Formula & Symmetry & Method & Result \\
\hline
CaSbSi$_2$ & P4/nmm, no. 129 & r2SCAN & volume per atom 24.2 Å3/atom \\
As$_3$Cu$_2$SrTa & C2, no. 5 & r2SCAN+rVV10 & volume per atom 22.2 Å3/atom \\
HfLaO$_5$Sb & P2$_1$/c, no. 14 & r2SCAN+rVV10 & ΔE$_f$ -3.07 eV per atom \\
Cu5InSe4 & P1 & r2SCAN+rVV10 & ΔE$_f$ -0.27 eV per atom \\